Calculations on the gas-phase insertion Si(CH3)3(N(CH3)2) + SiHCl → CH3N(CH3)Si(CH3)2SiHClCH3 with ωB97X-D3(BJ) yield a distance in the product between the formerly bonded Si and C atoms of 3.55 Å, a MBO(Si···C) for the cleaved bond in the product of 0.00, a Si-Si distance (new bond in the product) of 2.34 Å, a Si-Si Mayer bond order (new bond in the product) of 0.89, a d(Si–C) of the new bond in the product of 1.87 Å and a MBO of the newly formed Si–C bond in the product of 1.13.

Calculations on the reaction ZrCl4 → ZrCl3* + Cl* (dissociative adsorption) on bare Ge(100), with buckled dimers (p(2×2)) (1.28 nm² surface cell) with HSE06-D3(BJ)//r2SCAN+rVV10 (remark: not checked against measurements) yield an adsorption energy of the reactant before it reacts (negative values mean binding) of -1.42 eV, a reaction energy relative to the separated reactants of -1.28 eV and a reaction energy at the most stable site found, from separated reactants to product of -1.34 eV.

Calculations on an O atom (bonded to 2 In and 2 Zn; 3.16 Å from the defect) at interstitial H (charge -1; as H on metal; nearest metals Zn at 1.6 Å, In at 1.9 Å, In at 3.1 Å, In at 3.3 Å and Zn at 3.5 Å) in In-Ga-Zn oxide (amorphous, 2:1:3 metal atomic ratio) with HSE06 on r2SCAN geometries (remark: such values missed their lab check; a learned potential made the glass; usually not the lowest form at this charge) yield a NQCC C_Q for ¹⁷O of 3.20 MHz.

With rev-vdW-DF2//r2SCAN+rVV10, we obtain for the reaction HCl(g) → Cl(surface) + 1/2 H2(g) on initially bare CoSi2(111), ending in a Si-Co-Si trilayer, after adsorbing 3.6 Cl per nm² (1.10 nm² cell) (remark: not checked against measurements) a mean reaction energy between zero coverage and this coverage of -1.06 eV.

Calculations on the surface reaction SiH<sub>3</sub>CH<sub>3</sub>(ads) → SiH<sub>2</sub>CH<sub>3</sub>(ads) + H(ads) on CoSi(100) (Co/Si termination, Co precoverage 20.5 nm⁻²) (surface cell area 1.17 nm²) with r2SCAN+rVV10//rev-vdW-DF2 (remark: the same calculation in rev-vdW-DF2 missed its lab check on clean surfaces' barriers; the energy of spin polarization is rev-vdW-DF2's; an adsorbed state may be short-lived; only an estimate, as no saddle converged; the slab's lower magnetic state isn't used) yield a reverse E<sub>a</sub> relative to isolated adsorbed products of 0.73 eV.

Calculations on an O atom (bonded to 2 In and 2 Ga; to 1 In and 2 Ga without the defect; 3.08 Å from the defect) at interstitial H (charge +1; as a hydroxyl; nearest metals Ga at 2.4 Å, In at 2.8 Å, Ga at 2.8 Å, Ga at 3.0 Å and In at 3.1 Å) in In-Ga-Zn oxide (amorphous, 1:4:1 metal atomic ratio) with DFT-r2SCAN (remark: such values missed their lab check; a learned potential made the glass) yield a NQCC C_Q for ¹⁷O of 2.39 MHz and an electric-field-gradient (EFG) asymmetry η of 0.78.

Calculations on a Co monomer on Fe(100) with RPBE (remark: the same calculation in r2SCAN+rVV10 missed its lab check on metal adatoms) yield a ΔE<sub>ads</sub> from the free atom (negative = exothermic) of -4.158 eV.

With DFT-HSE06, we obtain for a N<sub>O</sub> center in anatase TiO<sub>2</sub> (I4<sub>1</sub>/amd) (total magnetic moment 1 μB for q = +6 and 0 μB for q = +5, metastable configuration at q = +5) (remark: it has rearranged away from the named sites; one charge is never the lowest (negative U); an unsure charge correction; such energies were too low in their lab check) an E<sub>em</sub> for electron capture at q = +6 (vertical, if radiative) of 0.10 eV and a vertical optical transition energy for electron ionization at q = +5 of 3.60 eV.

Calculations on the elementary step cyclo[CCH<sub>2</sub>CH<sub>2</sub>CHCHCH<sub>2</sub>CHCH]* + O* -> cyclo[CCH<sub>2</sub>CH<sub>2</sub>CHCCH<sub>2</sub>CHCH]* + OH* on the Rh(100) surface with r2SCAN+rVV10//rev-vdW-DF2 (remark: not checked against measurements) yield a ΔE<sub>r</sub> (each adsorbed species calculated separately) of -0.26 eV.

Calculations on an O atom (bonded to 3 Ga; 2.43 Å from the defect) at interstitial H (charge +1; as a hydroxyl; nearest metals Ga at 2.5 Å, In at 2.7 Å, In at 3.0 Å, Zn at 3.0 Å and Ga at 3.1 Å) in amorphous In-Ga-Zn oxide (In:Ga:Zn = 1:2:1) with LAK on r2SCAN geometries (remark: such values missed their lab check; a learned potential made the glass) yield a NQCC C_Q for ¹⁷O of 3.70 MHz.

With DFT-r2SCAN, we obtain for a Rh<sub>Si</sub> center in TaSi<sub>2</sub> (P6<sub>2</sub>22) (remark: not checked against measurements) a Rh impurity formation energy, referenced to bulk Rh and bulk Si of 0.68 eV.

Calculations on a Si atom (bonded to 2 H and 2 N, and to O of the surface) of intact adsorbed SiH2(NEt2)2 on clean MgO(100) (θ = 0.57 nm⁻²) with HSE06 ΔSCF on r2SCAN+rVV10 geometries (remark: its lab check passed, but had no case like this) yield a binding energy E<sub>b</sub> of the silicon 2p3/2 level with respect to the vacuum level of the surface without adsorbates (calibrated to one measured line) of 105.34 eV.

Calculations on a shorted capacitor of wurtzite Ga0.67Sc0.33N (0001) between Au(111) electrodes (8 cation planes thick, ordered alloy with zigzag chains of the rarer cation, fcc Au strained to fit the film, abrupt single-domain model, planes counted from the interface that the polarization points away from) with r2SCAN+rVV10 (remark: not checked against measurements) yield a cation ⟨q<sub>Bader</sub>⟩ in cation layer 7 of 1.70 e and a cation ⟨q<sub>Bader</sub>⟩ in cation layer 8 of 1.59 e.

Calculations on the reaction Hf(N(CH3)2)4(NH3)* → Hf(N(CH3)2)3(NH3)* + N(CH3)2* on Hf/N-terminated HfN(100) with harmonic transition-state theory on rev-vdW-DF2 (remark: this method missed its lab check on barriers) yield a log10 of the forward rate coefficient in s⁻¹ at 200 °C of 6.4, a log10 of the forward rate coefficient in s⁻¹ at 300 °C of 7.6, a log10 of the forward rate coefficient in s⁻¹ at 400 °C of 8.4 and a log10 of the reverse reaction rate per site in s⁻¹ at unit coverages and 300 °C of 0.4.

With ωB97X-D3(BJ), we obtain for the reactant complex of the gas-phase ligand exchange NiCl2 + Si(CH3)3(N(CH3)2) → Ni(N(CH3)2)Cl + SiCl(CH3)3 (triplet) a d(Ni–Cl) for the bond broken by the reaction of 2.15 Å, a Mayer bond order (MBO) of the Ni–Cl bond cleaved during the reaction of 0.93, a d(Si–N) for the bond broken by the reaction of 1.82 Å, a Mayer bond order (MBO) of the Si–N bond cleaved during the reaction of 0.78, a Ni-N bond distance (bond that forms during the reaction) of 2.04 Å and a nickel-nitrogen bond order from Mayer analysis for the bond that the reaction forms of 0.49.

With r2SCAN+rVV10, we obtain for the P21/c monoclinic phase of HfO<sub>2</sub> with Sn dopants occupying 6.25% of cation sites (coherent with the (001) plane of the polar phase at 0% biaxial strain, in its own most stable orientation, one SQS supercell (Hf<sub>30</sub>Sn<sub>2</sub>O<sub>64</sub>)) (remark: not checked against measurements) an energy referenced to the polar Pca21 film of -33.2 meV per formula unit.